Computed values

Q: What does DFT-r2SCAN give for Sn₈CuGe₁₅O₄₈ (P1, no. 1) (remark: the magnetic order is undecided)?
A: The maximum local moment m_max is 1.07 μB, the Js is 0.04 T and the energy advantage of parallel spin alignment over the best alternative arrangement is 0.0 meV per magnetic atom.

Q: What does DFT-r2SCAN give for CrTi₁₅Si₁₆ (Cm, no. 8)?
A: The net spin moment is 0.00 Bohr magnetons per atom.

Task: estimate the DFT-HSE06 result for ZrMgN₂ (R3̄m, no. 166).
Answer: calculated direct band gap 3.17 eV and calculated E_gap with SO coupling 2.02 eV

Q: What does r2SCAN+rVV10 give for the (10-10) surface of Sc4AlN3 (P63/mmc)?
A: The E_vac − EF is 3.04 eV.

Task: estimate the DFT-r2SCAN result for Bi₅In₄Ba₅ (P4nc, no. 104).
Answer: B0 32 GPa

Q: What does r2SCAN+rVV10 give for HgCu₂SiSe₂S₂ (C2, no. 5)?
A: The ρ is 5.85 g/cm3, the decomposition energy ΔEd (compound minus competing phases) is 21 meV atom⁻¹ and the cohesion energy is 3.59 eV atom⁻¹.

Q: What does DFT-PBEsol give for Ti2AsTe2 (R-3m)?
A: The ρ is 6.45 g/cm3, the decomposition energy ΔEd (compound minus competing phases) is -9 meV atom⁻¹ and the D(EF) is 0.48 per eV per atom.

Q: What does DFT-r2SCAN give for MoScN₂ (Pnma, no. 62)?
A: The net spin moment is 0.00 Bohr magnetons per atom.

Task: estimate the DFT-r2SCAN result for the (100) surface of Hf5CrSb2 (I4/mcm).
Answer: r²SCAN adsorption energy of O -3.27 eV

Task: estimate the DFT-r2SCAN result for Rh₅LaP₂ (Immm, no. 71).
Answer: ΔHf -0.93 eV atom⁻¹

Task: estimate the DFT-r2SCAN result for SnTaTi₂ (Fm3̄m, no. 225).
Answer: ρ 9.21 g/cm3, decomposition energy ΔEd (compound minus competing phases) 83 meV atom⁻¹, cohesion energy 5.36 eV atom⁻¹ and D(EF) 0.90 per eV per atom

Task: estimate the DFT-r2SCAN result for Pb₃GeS₄ (Pm, no. 6).
Answer: shear modulus μ 17 GPa and elastic modulus (E) 43 GPa